{"formula": "rhombohedral Sb2Te3", "sg": "R-3m", "case": "As replacing Te, 6c site, 3-fold coordinated by antimony, average site–Sb distance 3.00 Å", "xc": "HSE06 + a hydrogenic model with r²SCAN's band mass", "remark": "an unsure finite-size correction; spin-orbit coupling matters here, and is left out; this method missed its lab check", "acceptor ionization energy (0/-) [eV]": 0.00, "acceptor level (0/-) below E_c [eV]": 0.43}
{"formula": "one B atom on free-standing pristine hexagonal bilayer SiO2", "case": "where it lands", "xc": "r²SCAN+rVV10", "highest harmonic wavenumber of the guest with the sheet frozen [1/cm]": 187, "harmonic vib. freq. of the guest (2nd highest, frozen host) [1/cm]": 184}
{"formula": "amorphous In-Ga-Zn-O (In:Ga:Zn = 2:3:1)", "case": "O atom (neighbours Ga at 1.90 Å (which has 4 O), Ga at 1.93 Å (5 O), Ga at 1.94 Å (5 O), Ga at 2.31 Å (4 O); 2.61 Å from the defect) at interstitial H (charge -1; as H on metal; nearest metals Ga at 1.6 Å, Zn at 1.7 Å, Ga at 2.5 Å, Ga at 3.0 Å and In at 3.0 Å)", "xc": "r2SCAN", "remark": "not checked against measurements; a learned potential made the glass; usually not the lowest form at this charge; includes a lasting rearrangement of the glass; without the cell's charged background, about 0.2 eV higher per unit of positive charge; with the core hole its sign may differ", "ΔE_B(O 1s, initial state) with respect to the pristine-film O average [eV]": 0.05, "change in the atom's initial-state O 1s binding energy on introducing the defect [eV]": 0.78}
{"formula": "aqueous conversion of [Sb(C2O4)(OH)2]⁻ (seesaw, singlet, ligand bound by 2 carboxyl O) to [Sb(C2O4)(OH)2(H2O)]⁻ (square pyramidal, singlet, ligand bound by 2 carboxyl O)", "case": "balanced by liquid water; ligand, in any protonation state: oxalate", "xc": "r²SCAN-D4/SMD//B3LYP-D4 with no outer waters", "remark": "not checked against measurements", "ΔG°(25 °C) [kJ mol⁻¹]": 13.7}